{"formula": "the reaction CH3CCH* → CH2CCH* + H* on Al/Cu-terminated θ-CuAl2(101)", "xc": "harmonic transition-state theory on optB88-vdW//rev-vdW-DF2", "remark": "the same calculation in rev-vdW-DF2 missed its lab check on barriers", "base-10 logarithm of the forward reaction rate constant in s⁻¹ at 200 °C": -1.9, "base-10 logarithm of the forward reaction rate constant in s⁻¹ at 300 °C": 0.7, "base-10 logarithm of the forward reaction rate constant in s⁻¹ at 400 °C": 2.6, "log₁₀(k_−1/s⁻¹), reverse step, per site with θ = 1 for each reacting adsorbate, T = 300 °C": 4.2, "log10 of the reaction probability per gas-surface collision at 300 °C": -0.3}